r²SCAN gives ThCuAs2 in No. 129 a net moment of 0.00 μB per atom.
r²SCAN with HSE06 band edges gives the Ga2AsP(001)/ruthenium interface (remark: this method failed a lab check: a barrier's change between two contacts on one III–V crystal; this method failed a lab check: a barrier's change between two nitrides or other such compounds on Si or Ge) an electron barrier of 1.05 eV and a hole barrier of 0.760 eV.
r²SCAN predicts that TcCoAl in I4mm has a bulk modulus of 216 GPa.
r²SCAN gives Ti5CN4 in R-3m a density of 5.31 g/cm³, an energy above competing phases of 11 meV/atom, a cohesive energy of 6.78 eV/atom and a states at Fermi level of 0.39 per eV per atom.